Calculated properties

At the optB88-vdW level, a neutral S-on-Se antisite (site 2 of 2) in Pt3S2Se4 (P-3m1) (36-atom cell, from the pure elements) (remark: doubtful: it includes the strain energy of another functional's geometry) shows a defect formation enthalpy ΔH_f of -0.42 eV. According to GGA-PBE, a neutral Rb vacancy in CsRb (P4/mmm) (32-atom cell, Cs-rich) has a defect formation enthalpy ΔH_f of 0.21 eV. At the r²SCAN level, a neutral Ti-on-Mo antisite in TiMoC2 (R-3m) (28-atom cell, from the pure elements) shows a defect formation enthalpy ΔH_f of -2.10 eV. According to GGA-PBEsol, a neutral Ir monovacancy in cubic Laves phase Ir2Y (24-atom cell, Ir-rich) has a defect formation enthalpy ΔH_f of 2.44 eV. At the GGA-PBEsol level, a neutral O monovacancy (next to 2 Nb) in NbTiPb2O6 (P4/mmm, No. 123) (30-atom cell, from the pure elements) shows a defect formation enthalpy ΔH_f of 5.28 eV. At the MACE-MPA-0 (machine-learned potential) level, a neutral N self-interstitial in ordered Sc0.25In0.5Al0.25N (C2/m, No. 12) (32-atom cell, from the pure elements) shows a defect formation enthalpy ΔH_f of 1.92 eV. According to GGA-PBE, a neutral H interstitial in trigonal Te (P3121) (27-atom cell, from the pure elements) has a defect formation enthalpy ΔH_f of 0.93 eV. According to BLYP, a neutral Zr monovacancy (next to 3 C and 3 N) in Zr2HfCN2 (P3m1, No. 156) (24-atom cell, from the pure elements) (remark: doubtful: it includes the strain energy of another functional's geometry) has a defect formation enthalpy ΔH_f of 3.75 eV.